DFT results

In10S14Sn (Pm), 119Sn Mössbauer spectrum by r²SCAN -> isomeric shift of Sn referred to CaSnO3 or SnO2 3.67 mm/s, Sn Mössbauer ΔEQ 0.52 mm/s, Sn-site Vzz -6.06 ×10²¹ V/m², ηQ(Sn) 0.52
V4Fe3Co (P4/mmm) by r²SCAN -> bulk modulus B0 140 GPa
Br2ClLa (P21/m) by r2SCAN+rVV10 -> effective electron mass at 12° to the ab-plane normal 29 m_0, effective mass mn* for electrons 12° away from the a axis 37 m_0
CaCr4S8 (R-3m) by r²SCAN -> average QTAIM charge of Ca 1.56 e, average QTAIM charge of Cr 1.40 e, average QTAIM charge of S -0.90 e